crystal; space group; system; theory; remark; result
β-silver metavanadate; Cm, #8; fluorine at the oxygen position, site 2a at 0.29 0 0.62; r2SCAN with HSE06 band edges; further charges may be stable; classical hole capture barrier (q = 0) 0.58 eV
Ir₂Ba₃Si₄; C2/m, #12; -; r2SCAN meta-GGA; -; "zz component of the Ir electric-field-gradient tensor in its principal axis system -30.9 ×10²¹ V/m²; ηQ(Ir) 0.73; abs(CQ) for Ir 610 MHz; highest ν_NQR(Ir) 331 MHz"